First-principles data

crystal & space group & case & functional & result & observed \\
\hline
monoclinic indium lithium oxide (InLiO) & C2/m, #12 & - & GGA-PBEsol & ρ$_{calc}$ 4.699 g cm⁻³; average nearest-neighbor distance ⟨d$_{NN}$⟩ 1.972 Å; cell parameter a 6.353 Å; lattice parameter b 7.509 Å; cell length c 8.422 Å; β angle of the conventional unit cell 104.2 deg & - \\
cubic Ta & Im-3m, #229 & - & GGA-PBEsol & ρ$_{calc}$ 16.98 g cm⁻³; average nearest-neighbor distance ⟨d$_{NN}$⟩ 2.843 Å; cell parameter a 3.283 Å; mean distance d$_{avg}$ of the 8 nearest atoms from the Ta site 2.843 Å & density 16.654 g/cm³ (given as specific gravity), a = 3.303 Å (cubic) \\
tetragonal Hf-Ni-Zn compound HfNiZn$_{5}$ & P4/mmm, #123 & - & GGA-PBE & ρ$_{calc}$ 8.435 g cm⁻³; average nearest-neighbor distance ⟨d$_{NN}$⟩ 2.560 Å; cell parameter a 4.189 Å; cell length c 6.329 Å; mean distance between the Zn site and its first-shell neighbors 2.798 Å & - \\
monoclinic indium lithium oxide (In$_{3}$Li$_{5}$O$_{4}$) & Pm, #6 & at 4 GPa & GGA-PBEsol & ρ$_{calc}$ 4.807 g cm⁻³; average nearest-neighbor distance ⟨d$_{NN}$⟩ 1.885 Å; mean distance between the Li site and its first-shell neighbors 1.895 Å & - \\
tetragonal lithium tungsten oxide (Li$_{4}$WO$_{4}$) & I4/m, #87 & - & GGA-PBEsol & ρ$_{calc}$ 4.964 g cm⁻³; average nearest-neighbor distance ⟨d$_{NN}$⟩ 1.906 Å; cell parameter a 7.681 Å; cell length c 3.125 Å; mean distance d$_{avg}$ of the 4 nearest atoms from the W site 1.922 Å & - \\
Au2ZnSnSe4 & Aem2 & - & GGA-PBEsol & ρ$_{calc}$ 7.236 g cm⁻³; average nearest-neighbor distance ⟨d$_{NN}$⟩ 2.478 Å; cell parameter a 8.267 Å; lattice parameter b 8.473 Å; cell length c 11.71 Å & - \\
orthorhombic CdSnSeTe & Pmm2, #25 & - & GGA-PBE & ρ$_{calc}$ 4.856 g cm⁻³; average nearest-neighbor distance ⟨d$_{NN}$⟩ 2.813 Å; cell parameter a 4.502 Å; lattice parameter b 4.991 Å; cell length c 6.661 Å; mean distance d$_{avg}$ of the 4 nearest atoms from the Sn site 3.011 Å & - \\
orthorhombic strontium lanthanum tantalum oxide (Sr$_{2}$LaTaO$_{6}$) & Pmm2, #25 & - & GGA-PBEsol & ρ$_{calc}$ 5.752 g cm⁻³; average nearest-neighbor distance ⟨d$_{NN}$⟩ 2.095 Å; cell parameter a 3.987 Å; lattice parameter b 7.822 Å; cell length c 5.472 Å; mean distance d$_{avg}$ of the 5 nearest atoms from the La site 2.302 Å & - \\